Calculated properties

Compound, Space group, Case, Method, Remark, Theoretical ε(lowest unoccupied) − ε(highest occupied) [eV]
ordered In0.8Al0.2P0.4As0.6, Cm, -, LDA, -, 0.000
Hg2Zn4SeTe5, P3m1, "Au substituting for Zn (site 1 of 4), 1 in 12", HSE06, -, 0.000
ordered Sc0.125Ga0.5Al0.375N, Cm, "point defect Zn_Ga (site 4 of 4), 1 in 8", HSE06, -, 0.000
2H-GaS, -, "point defect Ru_Ga, 1 in 16", r²SCAN+D3(BJ), "doubtful: the moment doesn't fit the electron count, so bands are partly filled on this k-mesh", 0.000